According to PBE, the (001) surface of pyrite-type NiS2 (Pa-3) (11.0 Å film) (remark: doubtful: it includes the strain energy of another functional's geometry) has an E<sub>surf</sub> of 0.2 J/m2.
At the MACE-MPA-0 (machine-learned potential) level, monoclinic SrCu<sub>2</sub>N<sub>2</sub> (#10) shows a formation energy from the elements of 0.1 eV atom⁻¹.
According to optB88-vdW, a (010) surface slab of TiMo (~12 Å thick ({110} of the parent cubic lattice), outermost Ti replaced by Ta) has a work function φ of 4.5 eV.
At the r2SCAN level, neutral H<sub>i</sub> in NiAs-type nickel bismuthide (cell size N<sub>atoms</sub> = 32) shows an electronic DOS in a window of about ±0.4 eV centered on the Fermi energy of 0.589 states/eV per atom.
According to PBEsol, MoN (Amm2) (under -3% of biaxial strain in the (10-10) plane) has an electronic DOS in a window of about ±0.4 eV centered on the Fermi energy of 0.513 states/eV per atom.
According to PBE, a (11-20)-oriented surface of trigonal NiCuAl<sub>3</sub> (#156) (film 6.1 angstroms in thickness) (remark: doubtful: it includes the strain energy of another functional's geometry) has an E<sub>surf</sub> of 1.4 J/m2.
According to PBEsol, a neutral S-on-Au antisite in LiAuS (Fddd) (24-atom cell, from the pure elements) (remark: doubtful: it includes the strain energy of another functional's geometry) has an E<sub>form</sub> of 1.1 eV.
At the LDA level, a (110)-oriented surface of tetragonal WGeSi (#107) (film 9.2 angstroms in thickness) shows a work function φ of 4.7 eV.